- CdAl2As2Te (space group Cmc21): r2SCAN meta-GGA density 4.65 g/cm³, cohesive energy 3.26 eV/atom
- CsAlGeO4 (space group Pna21): r2SCAN meta-GGA density 4.04 g/cm³, energy above competing phases -38 meV/atom, cohesive energy 5.24 eV/atom
- Ag2VO2(AsO4) (space group P-1, #2): r2SCAN meta-GGA density 5.55 g/cm³, energy above competing phases 3 meV/atom, cohesive energy 4.43 eV/atom
- Gd4O3(O2)3 (space group Cm, #8): r²SCAN+rVV10 density 7.40 g/cm³, energy above competing phases 110 meV/atom, cohesive energy 6.13 eV/atom
- Tl2Co5O10 (space group P-1, #2): r2SCAN meta-GGA density 6.56 g/cm³, energy above competing phases 16 meV/atom, cohesive energy 4.47 eV/atom
- Fe(NO3)2 (space group P21/c, #14): r²SCAN+U+rVV10 density 3.04 g/cm³, energy above competing phases 16 meV/atom
- TlHoTe2 (space group R-3m): r²SCAN+rVV10 density 7.70 g/cm³, energy above competing phases -51 meV/atom [lab value: density 7.48 g/cm³ (α-NaFeO2 type, X-ray density)]
- Na3Ba4AgTe3SeF4 (space group Cm, #8): r²SCAN+rVV10 density 5.13 g/cm³, energy above competing phases 26 meV/atom, cohesive energy 4.30 eV/atom
- NaCa5GeAsO2 (space group Pmma, #51): r2SCAN meta-GGA density 3.32 g/cm³, energy above competing phases 25 meV/atom, cohesive energy 4.21 eV/atom
- Cs5La6CuSe12 (space group P321): r²SCAN+rVV10 density 4.90 g/cm³, energy above competing phases 36 meV/atom, cohesive energy 4.71 eV/atom
- Cs6Ta5NbBrF35 (space group P1, #1): r²SCAN+rVV10 density 4.92 g/cm³
- KCaSb (space group F-43m, #216): r²SCAN+rVV10 density 2.89 g/cm³, cohesive energy 2.81 eV/atom
- Ce4Os7 (space group P-3m1, #164): r2SCAN meta-GGA density 14.48 g/cm³, energy above competing phases 170 meV/atom, cohesive energy 6.68 eV/atom, states at Fermi level 1.30 per eV per atom
- TaSi2 (space group Cmcm, #63): r2SCAN meta-GGA density 8.80 g/cm³, energy above competing phases 209 meV/atom, cohesive energy 6.02 eV/atom, states at Fermi level 0.37 per eV per atom [lab value: TaSi2 (C40, P6222): density 9.07 g/cm³]
- Ti10Hg7N6 (space group P-6m2, #187): r2SCAN meta-GGA density 9.69 g/cm³, cohesive energy 4.54 eV/atom, states at Fermi level 0.386 per eV per atom
- Li3As4O12 (space group C2/m, #12): r²SCAN+rVV10 density 4.63 g/cm³, energy above competing phases 185 meV/atom, cohesive energy 4.15 eV/atom
- CaMgSi (space group P63/mmc): r2SCAN meta-GGA density 2.23 g/cm³, cohesive energy 3.23 eV/atom, states at Fermi level 0.106 per eV per atom
- Mg2MnO4 (space group P4122): r2SCAN meta-GGA density 3.89 g/cm³, energy above competing phases -11 meV/atom, cohesive energy 5.20 eV/atom [lab value: Mg2MnO4 (Fd-3m): density 3630 kg/m³]
- NaTi3Sb5 (space group P6/mmm, #191): r²SCAN+rVV10 density 5.36 g/cm³, energy above competing phases 140 meV/atom, cohesive energy 3.69 eV/atom, states at Fermi level 0.51 per eV per atom
- MgZnBe3Se3S2 (space group Cmc21, #36): r²SCAN+rVV10 density 3.75 g/cm³, cohesive energy 4.02 eV/atom
- Nb20Ir3Ga7 (space group Pm, #6): r2SCAN meta-GGA density 9.68 g/cm³, energy above competing phases 43 meV/atom, cohesive energy 6.08 eV/atom, states at Fermi level 0.82 per eV per atom
- Pb4BiMg2Nb3O20 (space group Amm2, #38): r2SCAN meta-GGA density 7.30 g/cm³, energy above competing phases 83 meV/atom, cohesive energy 4.94 eV/atom, states at Fermi level 0.10 per eV per atom
- SmRu2Si2 (space group P21/m, #11): r2SCAN meta-GGA density 8.11 g/cm³, energy above competing phases 98 meV/atom, states at Fermi level 0.55 per eV per atom
- NaLi5MgTe4 (space group C2/c, #15): optB86b-vdW density 3.39 g/cm³